Sn2S2SeTe (P3m1), under biaxial strain of +1.5% in the (0001) plane
functional: PBE+D3(BJ)
cell length a: 3.850 Å
unit-cell parameter c: 12.02 Å
density ρ: 5.472 g/cm³
mean nearest-neighbour distance: 2.719 Å
d_min(Te–first shell): 2.928 Å
distance from Te to its farthest first-shell neighbor: 2.928 Å

ordered W0.5Mo0.5O3 (Pm)
functional: LDA
remark: doubtful
direction-averaged hole mass m_h (harmonic mean): 1.701 m₀

SbCrO3 (P4mm), at 6 gigapascals
functional: r2SCAN
net magnetization: 0.60 μ_B/atom

ordered MoS1.5Se0.5, free-standing 2D crystal
functional: HSE06@PBE
remark: doubtful
CBM depth below vacuum: 3.40 eV

pyrite-type iridium oxide, under biaxial strain of -1% in the (111) plane
functional: PBE
remark: doubtful
density of electronic states g(E) within roughly 0.4 eV on either side of the Fermi level: 0.607 states/eV per atom

Cr3Si-type Nb3Sb, under biaxial strain of +1% in the (111) plane
functional: r2SCAN
cell length a: 5.300 Å
density ρ: 8.938 g/cm³
mean nearest-neighbour distance: 2.726 Å
d_min(Nb–first shell): 2.650 Å
distance from Nb to its farthest first-shell neighbor: 3.285 Å
lattice strain perpendicular to the (111) planes: -0.936 %
measured: unstrained Nb3Sb (A15, Pm-3n): a = 5.262 Å; unstrained Nb3Sb (β-W, Pm-3n): density = 8.83 g/cm³

ZnMgSSe (Pmm2)
functional: r2SCANh
computed E_g^dir: 3.144 eV

ordered In1.5Ga0.5O3 (R32), 38% unlike-species pairs, R32 ordering
functional: PBE
V/N: 12.3 Å^3/atom

α-Ti (P63/mmc), -1.6% biaxial strain in the (0001) plane
functional: GFN1-xTB (tight binding)
remark: without LO-TO splitting
highest phonon wavenumber at q = 0 (without LO–TO splitting): 306 cm^-1

cadmium mercury zinc selenide Cd2HgZnSe4 (Cm)
functional: PBE
V/N: 28.3 Å^3/atom

TiN (F-43m)
functional: r2SCAN+rVV10
density of electronic states g(E) within roughly 0.2 eV on either side of the Fermi level: 0.380 states/eV per atom
mean Fermi velocity ⟨v_F⟩: 5.621 10⁵ m/s

WMo3Se8 (Pmm2), +1.5% biaxial strain in the (010) plane
functional: GLLB-SC
direction-averaged hole mass m_h (harmonic mean): 0.912 m₀